First-principles data

We ran PBEsol ΔSCF on r²SCAN geometries on a Zr atom (bonded to 6 O at 2.02 to 2.27 Å and 1 Cl at 2.57 Å; bonded to the added Cl; 3.5 Å into the monoclinic ZrO2(010) from the electrode's outer plane) at interstitial Cl (2.3 Å into the monoclinic ZrO2(010) from the electrode's outer plane) in a stack of monoclinic ZrO₂(010) slab contacted on both sides by TiN(001), with a surplus of 5.5 O atoms nm⁻² (remark: atoms' shifts narrowly missed their lab check; one small model of the interface; a final state screened by an electron from the metal, up to 1 eV under the poorly screened one; the oxide's binding energies are probably too high) and found that its Fermi-referenced Zr 3d binding energy of the solid minus the vacuum-referenced value for ZrF₄ gas is -9.41 eV.